Calculated properties

We ran PET-OMat-S (machine-learned potential) on La$_6$Co$_2$Ni (P$\bar{3}$1m) and found that its lowest zone-centre optic mode frequency (negative when imaginary) is 42.45 cm-1.
We ran rVV10 on VTaCSe$_2$ (P3m1) and found that its lowest zone-centre optic mode frequency (negative when imaginary) is 99.94 cm-1.
When BaRh4Sn6 (I-42m) is calculated with GGA-PBEsol, the lowest zone-centre optic mode frequency (negative when imaginary) is 61.78 cm-1.
When GaAlB$_2$P$_4$ (Cm) is calculated with PET-OMat-S (machine-learned potential), the lowest zone-centre optic mode frequency (negative when imaginary) is 102.0 cm-1.
When Fe2Ir3Zn (P4/mmm) is calculated with GGA-PBEsol, the lowest zone-centre optic mode frequency (negative when imaginary) is 73.41 cm-1.
When WPt$_3$Ni (C2/c) is calculated with GGA-PBEsol, the lowest zone-centre optic mode frequency (negative when imaginary) is 64.66 cm-1.
When PtCuAl (P$\bar{3}$m1) is calculated with EAM (force field), the lowest zone-centre optic mode frequency (negative when imaginary) is 17.36 cm-1.
When Co$_2$Pt$_2$Ni$_3$ (C2/m) is calculated with r²SCAN, the lowest zone-centre optic mode frequency (negative when imaginary) is 102.4 cm-1.
When AlB$_3$P$_2$As$_2$ (P3m1) is calculated with GGA-PBEsol, the lowest zone-centre optic mode frequency (negative when imaginary) is 64.15 cm-1.
When SrMnNiAs$_2$ (I$\bar{4}$m2) is calculated with SevenNet-l3i5 (machine-learned potential), the lowest zone-centre optic mode frequency (negative when imaginary) is 77.86 cm-1.
When PtTa$_2$Se$_6$ (C2/m) is calculated with rVV10, the lowest zone-centre optic mode frequency (negative when imaginary) is 44.31 cm-1.
When MgPb2SnSe4 (C2/m) is calculated with PET-MAD-S 1.6 (machine-learned potential), the lowest zone-centre optic mode frequency (negative when imaginary) is 46.43 cm-1.
When Sn$_3$GeS$_4$Se$_4$ (Pm) is calculated with rVV10, the lowest zone-centre optic mode frequency (negative when imaginary) is 37.51 cm-1.
We ran EAM (force field) on FeAu$_4$ (I4/mmm) and found that its lowest zone-centre optic mode frequency (negative when imaginary) is 52.98 cm-1.
When Ba7Sb4O (C2/m) is calculated with GGA-PBEsol, the lowest zone-centre optic mode frequency (negative when imaginary) is -114.5 cm-1.
We ran GGA-PBEsol on SrCaSb (I4/mmm) and found that its lowest zone-centre optic mode frequency (negative when imaginary) is 64.12 cm-1.